Within HSE06 ΔSCF on r2SCAN geometries, the metal atom (of those within 4 Å) whose 1s level changes most at an O vacancy (charge +2) in amorphous InGaZnO4 of low density (5.24 g/cm³) (remark: not checked against measurements; a learned potential made the glass; some sites include a lasting rearrangement of the glass) is found to have a Ga 2p XPS BE shift variability between sites where the probed atom is Ga (1 SD, n = 7) of 0.73 eV. Within HSE06 ΔSCF on r2SCAN geometries, a metal with a share of the trapped electrons at interstitial H (charge -1; with two electrons trapped on metals) in a-InGaZnO (In:Ga:Zn = 2:3:1) (remark: not checked against measurements; a learned potential made the glass; some sites may ionize in a larger cell; some sites include a lasting rearrangement of the glass; most sites are probably less stable than at charge +1) is found to have a Ga 2p XPS BE shift variability between sites where the probed atom is Ga (1 SD, n = 7) of 0.21 eV.